Computed values

compound	symmetry	case	functional	result	measured
RuCo3NiSi10	Cm, monoclinic	under 8 GPa	r2SCAN	ρ 5.452 g cm⁻³; volumetric strain -3.819 %	-
Al2B3Sb5	R3m, rhombohedral	-	r2SCAN	ρ 5.133 g cm⁻³; mean nearest-neighbour distance 2.377 Å; a-axis lattice constant 3.960 Å; lattice constant c 49.67 Å; first-shell ⟨d⟩ at the Sb site 2.434 Å	-
Ni6Si2Ge	P-6, hexagonal	under 15 GPa	PBEsol	ρ 8.631 g cm⁻³; mean nearest-neighbour distance 2.298 Å; smallest first-neighbour distance of nickel 2.258 Å; volumetric strain -6.554 %	-
ScSbSeTe2	Imm2, orthorhombic	-	r2SCAN	ρ 5.738 g cm⁻³; mean nearest-neighbour distance 2.887 Å; a-axis lattice constant 3.905 Å; lattice parameter b 5.819 Å; lattice constant c 25.51 Å; mean Sc-site bond distance (CN = 6) 2.882 Å	-
fcc nickel	-	-	PBE	ρ 8.966 g cm⁻³; mean nearest-neighbour distance 2.487 Å; a-axis lattice constant 3.516 Å; mean Ni-site bond distance (CN = 12) 2.487 Å	density 8.9 g/cm³ (fibre), a = 3.52 Å
Ga3AlSb4	Amm2, orthorhombic	-	LDA	ρ 5.352 g cm⁻³; mean nearest-neighbour distance 2.627 Å	-
Al2SiO5	Cmcm, orthorhombic	-	PBE	ρ 3.506 g cm⁻³; mean nearest-neighbour distance 1.801 Å; a-axis lattice constant 3.586 Å; lattice parameter b 9.311 Å; lattice constant c 9.194 Å; minimum distance from Al to any other atom 1.834 Å	Al2SiO5 (andalusite, Pnnm): density 3.16 g/cm³ (single crystal)
In2BP2As	Imm2, orthorhombic	-	PBEsol	ρ 5.028 g cm⁻³; mean nearest-neighbour distance 2.188 Å; a-axis lattice constant 3.835 Å; lattice parameter b 11.53 Å; lattice constant c 5.638 Å; mean B-site bond distance (CN = 4) 2.092 Å	-
GaAlS3	R-3c, rhombohedral	-	PBEsol	ρ 3.536 g cm⁻³; mean nearest-neighbour distance 2.258 Å; a-axis lattice constant 6.117 Å; lattice constant c 16.77 Å; mean S-site bond distance (CN = 3) 2.342 Å	-
Bi2O2Te	R-3m	-	PBE+D3(BJ)	ρ 8.907 g cm⁻³; mean nearest-neighbour distance 2.503 Å; a-axis lattice constant 3.853 Å; lattice constant c 25.13 Å; mean Te-site bond distance (CN = 6) 3.211 Å	-
HgInAl	F-43m, cubic	-	PBE	ρ 7.510 g cm⁻³; mean nearest-neighbour distance 2.908 Å; a-axis lattice constant 6.715 Å; mean Hg-site bond distance (CN = 8) 2.908 Å	-
cubic trivanadium silicide	-	-	PBEsol	ρ 5.977 g cm⁻³; mean nearest-neighbour distance 2.393 Å; a-axis lattice constant 4.650 Å; mean V-site bond distance (CN = 14) 2.702 Å	density 5.71 g/cm³ (A15), a = 4.712 Å
W6PtCo	Pm-3	-	PBEsol	ρ 18.77 g cm⁻³; mean nearest-neighbour distance 2.514 Å; a-axis lattice constant 4.933 Å; mean Co-site bond distance (CN = 12) 2.750 Å	-
NiCo2Ag	P4/mmm, tetragonal	-	PBE	ρ 9.359 g cm⁻³; mean nearest-neighbour distance 2.569 Å; a-axis lattice constant 3.632 Å; lattice constant c 3.825 Å; mean Ni-site bond distance (CN = 12) 2.614 Å	-
CdBeSeTe	P3m1, trigonal	-	PBE	ρ 5.231 g cm⁻³; mean nearest-neighbour distance 2.405 Å; a-axis lattice constant 4.163 Å; lattice constant c 6.937 Å; mean Be-site bond distance (CN = 4) 2.453 Å	-
NbWS4	P-6m2, hexagonal	-	PBE+D3(BJ)	ρ 6.229 g cm⁻³; mean nearest-neighbour distance 2.435 Å; a-axis lattice constant 3.225 Å; lattice constant c 11.99 Å; mean W-site bond distance (CN = 6) 2.421 Å	-